Simulation summary

TiSiC2 (space group R3m), +2.4% uniaxial strain along [0001] by DFT (PBEsol) → V/N 11.7 Å3/atom
BaZrPb$_{2}$O$_{7}$ (barium zirconium lead oxide) (space group Imma) by DFT (PBEsol) → hole eff. mass (directional harmonic avg.) 0.988 m0